Computed values

We ran DFT (r2SCAN) on TaTiRu2Ni2Pt2 (space group Cmmm) and found that its volume per atom is 13.8 Å³/atom.
When NaSbSeS (space group P2/m) is calculated with DFT (r2SCAN), the strong-absorption onset (α = 10 μm⁻¹) is 2.178 eV, the optical reflectance for 589 nm light is 36.95 %, the refractive index n (λ = 589 nm) is 4.050, the optical extinction coefficient at a wavelength of 589 nm is 0.442, the refractive index n (λ = 193 nm) is 0.534 and the optical extinction coefficient at a wavelength of 193 nm is 1.919.
When a neutral native tantalum interstitial in HfZrTaS6 (space group P312) (27-atom cell) is calculated with r²SCAN+rVV10, the DOS within ~0.4 eV of E_F is 0.333 states/eV per atom.
When CrZrCN (space group R3m) is calculated with HSE12s (remark: not the ground state), the maximum local spin moment is 2.656 Bohr magnetons.